Simulation summary

The initial uptake of Ge2H6 with no inhibitor on bare Si(100), with buckled dimers (p(2×2)) versus amorphous SiO2 with 4.1 OH per nm² (precursor at 10 Pa) was studied in transition-state theory on rev-vdW-DF2//r²SCAN+rVV10 (no better than guessing on published processes) (remark: this method missed its lab check on sticking probabilities; first steps on ideal surfaces, not a film's selectivity; one patch of a glass that a learned potential made; the limits are for a further step that takes 1 s or no time; the slab has a lower form; this approach missed its lab check on selectivity), where its lower-limit uptake-rate ratio of bare silicon to SiO$_2$ at 600 °C (log10 scale) equals 8.0 and its upper bound on log10 of the ratio of the uptake rate on bare Si to that on SiO$_2$ at 600 °C equals 10.3.